First-principles data

At the HSE06 on r2SCAN geometries level, an O atom (bonded to 3 In and 1 Zn; 3.57 Å from the defect) at interstitial H (charge +1; as a hydroxyl; nearest metals In at 2.6 Å, In at 2.6 Å, In at 2.7 Å, Ga at 2.8 Å and Ga at 2.8 Å) in amorphous InGaZnO4 of low density (5.53 g/cm³) (remark: such values missed their lab check; a learned potential made the glass; includes a lasting rearrangement of the glass) shows a quadrupole coupling C_Q of ¹⁷O of -2.67 MHz.